ZrTa2Ga2C2 in P63/mmc, no. 194 by DFT (r2SCAN) => density 9.79 g/cm³, energy above competing phases 60 meV/atom, cohesive energy 6.69 eV/atom, states at Fermi level 0.29 per eV per atom
KTaN2 in P4/nmm, no. 129 by r2SCAN+rVV10 => density 6.15 g/cm³, energy above competing phases 91 meV/atom, cohesive energy 5.76 eV/atom
VRu6Ir2 in Cmcm by DFT (r2SCAN) => density 14.15 g/cm³, energy above competing phases 39 meV/atom, cohesive energy 6.45 eV/atom, states at Fermi level 0.75 per eV per atom
YMg3N3 in P63/mmc, no. 194 by DFT (r2SCAN) => density 3.68 g/cm³, energy above competing phases 51 meV/atom, cohesive energy 4.54 eV/atom
BaLa12Mn3Al4S28 in P3, no. 143 by DFT (r2SCAN) => density 4.33 g/cm³, energy above competing phases 63 meV/atom, cohesive energy 5.30 eV/atom
Na22Sb7S31 in P1 by DFT (r2SCAN) => density 2.63 g/cm³, energy above competing phases 21 meV/atom, cohesive energy 3.11 eV/atom
ZrTaC in F-43m, no. 216 by DFT (r2SCAN) => density 10.23 g/cm³, energy above competing phases 144 meV/atom, cohesive energy 7.67 eV/atom, states at Fermi level 0.61 per eV per atom
Ag27In4P in Pm-3m by DFT (r2SCAN) => density 9.94 g/cm³, energy above competing phases 50 meV/atom, cohesive energy 2.82 eV/atom, states at Fermi level 0.28 per eV per atom